Calculated properties

Calculations on neutral antisite Se on the S sublattice (site 1 of 7) in trigonal ordered CdS₀.₈₇₅Se₀.₁₂₅ in P3m1 (48-atom supercell, referenced to the pure elements) with MACE-MPA-0 (machine-learned potential) yield a formation energy of 0.04 eV.

With SevenNet-l3i5 (machine-learned potential), we obtain for Cl substituting for S in CdIn2S2Se2 in C2 (1 in 10) a substitution energy of -0.56 eV.

Calculations on the (100) surface of Ti3InN in C2/m (13.3 Å film) with r2SCAN yield a work function of 3.90 eV.

Calculations on TaCuZn2 in P4/mmm with MACE-MPA-0 (machine-learned potential) yield a volume of 14.4 Å³ per atom.

Calculations on Gd substituting for Ce in CeNi2 in Fd-3m (1 in 8) with PBEsol yield a density of states within about 0.4 eV of the Fermi level of 2.002 states/eV per atom, a spin polarisation near the Fermi level of -1.28 %, a net spin moment of the cell of 6.889 μB and a largest spin moment on one atom of 6.914 μB.

Calculations on the (001) facet of monoclinic Hf₂Ni₃Cu₄ in C2/m (18.1 Å thick layer) with r2SCAN yield a computed band gap of 0.00 eV.

Calculations on the (010) surface of Ga2AlAsTe3 in Cm (6.1 Å film) with HSE06 yield an ionization potential of 5.04 eV.

Calculations on triclinic ordered Hf₀.₂₅Zr₀.₇₅SSe in P1 with TASK yield a computed widest gap near the Fermi level of 1.288 eV and a computed gap between filled and empty levels of 1.288 eV.

With r2SCAN, we obtain for the (110) surface of La4Pd2Sn5 in C2/m (4.3 Å film) a mean distance to the nearest neighbour of 2.815 Å, a distance between the film's outermost nuclei of 2.845 Å and a shortest distance between two atoms of 2.672 Å.

Calculations on an ultrathin sheet of monoclinic TaSn₄S₅Se₅ in Cm (2 layers thick) with HSE06+D3(BJ) (remark: doubtful) yield a work function of 5.45 eV.

With r²SCAN+SOC, we obtain for a substitutional Ta impurity at the Sc site (next to 6 S) in trigonal Sc₃GeS₂ in P-3m1 (Ta doping level: 8.33%) a density of states within about 0.4 eV of the Fermi level of 0.387 states/eV per atom.

Calculations on the (010) facet of monoclinic ordered Sc₀.₂₅In₀.₅Ga₀.₂₅N in C2/m (6.4 Å thick layer) with HSE06 yield an ionization potential of 4.99 eV.

With LDA, we obtain for a neutral vacant Ge site (site 8 of 11) in monoclinic ordered Ge₀.₆₈₇₅Si₀.₃₁₂₅ in Cm (periodic cell with 48 atoms) (remark: doubtful) a net spin moment of the cell of 0.003 μB and a largest spin moment on one atom of 0.000 μB.

Calculations on neutral antisite C on the Si sublattice in hexagonal V₂CSi in P6₃/mmc (32-atom supercell, referenced to the pure elements) with TM (remark: doubtful: it includes the strain energy of another functional's geometry) yield a formation energy of 2.89 eV.

Calculations on a substitutional Al impurity at the Ga site in trigonal AgZnGa in P3m1 (1/9 substitution) with LDA (remark: doubtful: it includes the strain energy of another functional's geometry) yield a substitution energy of -0.10 eV.

With PBEsol, we obtain for the (100) facet of tetragonal ordered W₀.₇₅Mo₀.₂₅ in P4/nmm (7.9 Å thick layer) a density of states within about 0.2 eV of the Fermi level of 1.294 states/eV per atom.

Calculations on Ge substituting for Ga (next to 2 Co and 3 Ga) in LaCoGa6 in P4/mmm (1 in 24) with r²SCAN+SOC (remark: doubtful: it includes the strain energy of another functional's geometry) yield a substitution energy of 0.24 eV.

With PBEsol, we obtain for Pb4Cd2Te5Se in C2/m a bulk modulus of 48 GPa.

With r2SCAN, we obtain for a (10-10) film of YPt2Sn (about 12 Å thick, with Pd for the outermost Pt) a density of states within about 0.2 eV of the Fermi level of 0.360 states/eV per atom.

Calculations on a neutral La vacancy in CsLaTe2 in R-3m (28-atom cell) with PBEsol+SOC (remark: doubtful: the moment doesn't fit the electron count, so bands are partly filled on this k-mesh) yield a net spin moment of the cell of 1.738 μB, a largest spin moment on one atom of 0.126 μB and a largest orbital moment on one atom, in size of 0.029 μB.

Calculations on Si substituting for O in CuO in P42/mmc (1 in 16) with r2SCAN yield a lattice constant a of 2.949 Å, a lattice constant c of 5.129 Å, a mean distance from the doped site to its 4 nearest neighbours of 2.198 Å and a change in volume per atom of 3.940 %.

With MACE-MPA-0 (machine-learned potential), we obtain for Au substituting for In in Pd3In in Pm-3m (1 in 8) a substitution energy of 1.56 eV.

Calculations on tetragonal FeZn in P4/mmm with MACE-MPA-0 (machine-learned potential) yield a volume of 12.8 Å³ per atom.

Calculations on the (100) facet of tetragonal BaFeP in P4/nmm (17.1 Å thick layer) with HSE06 yield a work function of 2.68 eV.